Ir3NiMg2Si4 (P-4m2, #115) | DFT (r2SCAN) | modulus of rigidity (G) 53.0 GPa | Young's modulus 144 GPa | transverse contraction ratio 0.36 | calculated density 8.74 g cm⁻³ | bulk modulus 167 GPa | Ranganathan–Ostoja-Starzewski anisotropy index 0.33
CrCsP2Se2S5 (C2, #5) | r2SCAN+rVV10 | DOS effective mass md* of the conduction band 8.6 m_e | effective density of states for electrons at T = 300 K 6.3e+20 cm^-3 | energy offset of the next same-spin conduction band 0.00 eV | effective mass (holes) 2.2 m_e | hole DOS effective mass 3.7 m_e | VB effective density of states at 300 K 1.8e+20 cm^-3
Au2AgBaSi (P4/mmm, #123) | DFT (r2SCAN) | 3p-projected electron count per Si site in the occupied bands 3.5 | occupied Si 3p band center relative to the Fermi level -3.93 eV
Cs2RbNpBr6 (P21/c) | r2SCAN+rVV10 | separation of the two highest valence bands in the VBM spin channel 0.00 eV | magnitude of the VBM offset between spin channels 2.27 eV
NpLuBa2O6 (Fm-3m, #225) | DFT (r2SCAN) | separation of the two highest valence bands in the VBM spin channel 0.66 eV
Rh4Sr2Sb3As (P-4m2, #115) | DFT (r2SCAN) | 4s-projected electron count per As site in the occupied bands 1.7 | occupied As 4s band center relative to the Fermi level -11.51 eV | 4p-projected electron count per As site in the occupied bands 3.7 | occupied As 4p band center relative to the Fermi level -3.72 eV
Zn9AgPd2 (P4/mmm, #123) | DFT (r2SCAN) | lightness (L*) 87 | CIELAB a* (+ red, − green) 0.00 | b* coordinate in CIELAB colour space 4 | C* 4
Rh2Mg5Y (Immm, #71) | DFT (r2SCAN) | optical dielectric constant (real part, 633 nm) -11 | imaginary part of the relative permittivity at 633 nm 12
Al3CuNi2Hf3 (P-62m, #189) | DFT (r2SCAN) | avg. Bader vol. (Hf) 14.4 Å³ | avg. Bader vol. (Ni) 21.1 Å³ | avg. Bader vol. (Cu) 23.6 Å³ | avg. Bader vol. (Al) 10.7 Å³
AlRb3Se3 (C2/m, #12) | hybrid DFT (HSE06) | computed Eg (direct) 3.32 eV | computed band gap including spin-orbit coupling 3.23 eV
NiCaGe3 (Cmmm, #65) | DFT (r2SCAN) | bare intraband plasma frequency ħω_p 4.30 eV | minimum unscreened ħω_p over polarizations 2.53 eV | lowest bulk plasmon energy 15.92 eV | percentage of solar radiation absorbed by an opaque slab 46 % | visible light transmittance of a 10 nm film 29 % | spectral width of the hyperbolic regime 0.00 eV
RbTmTe4 (P4/nbm) | r2SCAN+rVV10 shifted to the HSE06 gap | refractive index perpendicular to the c axis at 589 nm 4.91 | index of refraction along c at a wavelength of 589 nm 2.57
Ti2Rh3Sn2 (R3m) | DFT (r2SCAN) | bulk modulus 172 GPa
AuV7 (I4/mmm, #139) | DFT (r2SCAN) | V 3d contribution to N(EF) in states per eV per V atom 0.66 | Au 5d contribution to N(EF) in states per eV per Au atom 0.13
MgCa2Ba (P4mm, #99) | DFT (r2SCAN) | Im ε_inter at ħω = 0.5 eV 87 | Im ε_inter at ħω = 0.75 eV 60 | Im ε_inter at ħω = 1 eV 23 | Im ε_inter at ħω = 1.25 eV 14 | Im ε_inter at ħω = 1.5 eV 10 | Im ε_inter at ħω = 2 eV 5.7
Sr3CaMn2O8 (P4mm) | r2SCAN+U | separation of the two highest valence bands in the VBM spin channel 0.00 eV
CsSrUCl6 (P-31c) | r2SCAN+U shifted to the HSE06 gap | refractive index in the long-wavelength limit 1.60 | high-frequency dielectric constant ε∞ 2.56 | refractive index at a wavelength of 589 nm 1.63 | birefringence Δn at long wavelengths 0.018 | birefringence at 589 nm 0.020 | constringence 25
PdZr3 (Cmcm, #63) | DFT (r2SCAN) | 4d-projected electron count per Zr site in the occupied bands 3.0 | occupied Zr 4d band center relative to the Fermi level -1.53 eV | 4d-projected electron count per Pd site in the occupied bands 9.1 | occupied Pd 4d band center relative to the Fermi level -4.15 eV
ZrCu2Ge (Cmcm, #63) | DFT (r2SCAN) | lightness (L*) 78 | CIELAB a* (+ red, − green) -1 | b* coordinate in CIELAB colour space 3 | C* 4
BaEuZr2O6 (P4/mmm) | r2SCAN shifted to the HSE06 gap | refractive index in the long-wavelength limit 2.04 | high-frequency dielectric constant ε∞ 4.15 | refractive index at a wavelength of 589 nm 2.12 | birefringence Δn at long wavelengths 0.003 | birefringence at 589 nm 0.010 | threshold energy for direct absorption of 1 per micrometer 2.43 eV
TaNb2Mo3 (P4/mmm) | DFT (r2SCAN) | 5d-projected electron count per Ta site in the occupied bands 3.9 | occupied Ta 5d band center relative to the Fermi level -2.11 eV | 4d-projected electron count per Nb site in the occupied bands 4.2 | occupied Nb 4d band center relative to the Fermi level -2.07 eV | 4d-projected electron count per Mo site in the occupied bands 5.3 | occupied Mo 4d band center relative to the Fermi level -1.99 eV
La2Ir3ZnP4 (P-4m2) | DFT (r2SCAN) | E_form -1.05 eV per atom
AuNb2Ta (P4mm, #99) | DFT (r2SCAN) | spectral width of the hyperbolic regime 0.00 eV | average interband ε₂ between 800 and 2500 nm 48
PdRh3Sc4 (R-3m, #166) | DFT (r2SCAN) | Fermi-level density of states 0.56 per eV per atom